First-principles data

Compound, Symmetry, Case, Method, Electronic density of states near the Fermi level (within about 0.2 eV) [states/eV per atom]
tetragonal CaCu4Mg2(100) surface, I4/mmm, d_slab = 16.4 Å, r²SCAN+rVV10, 0.372